First-principles data

Task: estimate the r²SCAN result for neutral palladium on the rhodium site (Pd_{Rh}) (next to 3 In, 1 Pd, 3 Rh and 4 Y) in Y2Rh3PdIn2 (No. 156) (32-atom cell, from the pure elements).
Answer: E_form -0.47 eV

Task: estimate the r2SCAN+D3(BJ)-ATM+SOC result for Ca2BiF (No. 129).
Answer: average electron effective mass 0.87 m_e

Q: What does r2SCAN+SOC give for the neutral hydrogen interstitial (H_{i}) in Pd8AgZn2 (No. 12) (33-atom cell, from the pure elements) (remark: doubtful: it includes the strain energy of another functional's geometry)?
A: The E_form is -0.05 eV.

Q: What does GGA-PBEsol give for the YNbAsO (100) surface (No. 129) (3.9 Å film)?
A: The average DOS within approximately ±0.2 eV of the Fermi level is 0.523 states/eV per atom.

Task: estimate the GGA-PBEsol result for CuPb2 (No. 225).
Answer: V/N 24.5 Å3/atom

Task: estimate the HSE result for F substituting for B in YB6 (Pm-3m) (1 in 24) (remark: doubtful).
Answer: ΔE_sub 0.02 eV

Task: estimate the GGA-PBEsol result for a silicon substitutional on boron (Si_{B}) in In2AlBAs4 (No. 38) (1 in 4).
Answer: computed energy gap between occupied and unoccupied states 0.000 eV

Task: estimate the HISS result for the Pt5Cu2Ga (100) surface (No. 55) (10.7 Å film).
Answer: average DOS within approximately ±0.2 eV of the Fermi level 0.430 states/eV per atom

Q: What does HSE06+D3(BJ) give for a sheet of Te2Se (No. 186) (4 layers) (remark: doubtful)?
A: The valence band maximum below the vacuum level is 5.93 eV.

Q: What does r²SCAN give for a chlorine substitutional on selenium (Cl_{Se}) (4-fold site) in CaY2Se4 (No. 74) (1 in 32)?
A: The computed widest DOS gap near the Fermi level EF is 1.577 eV and the computed energy gap between occupied and unoccupied states is 0.000 eV.

Task: estimate the HLE17 result for a sheet of CuSO4 (No. 11) (3 layers) (remark: not the ground state).
Answer: E_vac − E_CBM 9.00 eV

Q: What does r2SCAN+SOC give for a neutral Au interstitial in BaAuAgGe2 (I-4m2) (25-atom cell, from the pure elements) (remark: doubtful: it includes the strain energy of another functional's geometry)?
A: The E_form is 1.70 eV.

Task: estimate the DFT-LDA result for the YPtP (11-20) surface (No. 187) (12.2 Å film) (remark: doubtful: it includes the strain energy of another functional's geometry).
Answer: E_surf 1.76 J/m2

Q: What does MS-B86bl give for thenardite-type Cd2SiO4 (remark: doubtful: it includes the strain energy of another functional's geometry)?
A: The formation energy is -1.70 eV/atom.

Q: What does r²SCAN give for a hafnium substitutional on scandium (Hf_{Sc}) in Sc4Zr (No. 12) (1 in 24)?
A: The ΔE_sub is 0.07 eV.

Task: estimate the GGA-PBEsol result for V6Mo5Ir (No. 71).
Answer: average DOS within approximately ±0.4 eV of the Fermi level 0.596 states/eV per atom

Q: What does mBEEF give for a tantalum substitutional on hafnium (Ta_{Hf}) in a sheet of HfTiS4 (1 in 6) (remark: doubtful)?
A: The WF is 5.70 eV.

Task: estimate the r²SCAN result for a germanium substitutional on indium (Ge_{In}) (site 6 of 7) in Ti5In11 (No. 99) (1 in 22).
Answer: ΔE_sub 0.09 eV

Q: What does r²SCAN give for a lead substitutional on bismuth (Pb_{Bi}) in Zr6PdBi2 (No. 157) (1 in 6)?
A: The a is 7.965 Å, the lattice constant c is 3.722 Å, the mean dopant-site bond length (CN = 9) is 3.056 Å and the lattice volume change on a per-atom basis is -0.100 %.

Q: What does PET-OMat-S (machine-learned potential) give for the Ti4MnSe8 (001) surface (No. 216) (5.2 Å film)?
A: The E_surf is 0.21 J/m2.

Q: What does r²SCAN give for the (001) surface of Au4Cu (I4/mmm) (9.7 Å film)?
A: The E_surf is 1.02 J/m2.
In experiments on Cu0.2Au0.8 (alloy), the mean surface energy is 1.14 J/m² (1123 K).

Q: What does GGA-PBEsol give for a (11-20) film of Sc2AsSe (about 10 Å thick ({110} on the underlying cubic axes), with Lu for the outermost Sc)?
A: The average DOS within approximately ±0.2 eV of the Fermi level is 0.442 states/eV per atom.

Q: What does HSE give for a cadmium substitutional on tin (Cd_{Sn}) in Cu2Sn (No. 129) (1 in 8) (remark: doubtful)?
A: The ΔE_sub is 0.34 eV.

Q: What does r²SCAN give for neutral scandium on the zirconium site (Sc_{Zr}) in Sc3ZrSb2 (No. 115) (24-atom cell)?
A: The average DOS within approximately ±0.4 eV of the Fermi level is 0.770 states/eV per atom.